HSE06-D3(BJ)//r2SCAN+rVV10 with a ωB97M-V cluster correction gives the etch step (*O)SiF3 + MeOH(g) → *OH + SiF3(OCH3)(g) (MeOH breaking the last Si-O back bond; once the site has reacted with 1 HF) on α-quartz SiO₂(0001) with a geminal silanol density of 9.7 nm⁻² (1.44 nm² cell) (remark: not checked against measurements) a ΔE_ads prior to reaction (< 0 when bound) of -0.66 eV, a reaction energy from separated reactants to separated products of 0.34 eV and a ΔE_rxn from isolated reactants to adsorbed products (before desorption) of -0.01 eV. HSE06-D3(BJ)//r2SCAN+rVV10 gives the reaction AsH3(g) → AsH2* + H* (dissociative adsorption) at the two atoms of one dimer (bare Si and bare Si) on otherwise H-covered Si(001) with a (2×1) reconstruction (2.36 nm² cell) (remark: not checked against measurements) an adsorption energy of the reactant before it reacts (negative values mean binding) of -1.00 eV and an energy change on going from the separated reactants to the product of -2.72 eV.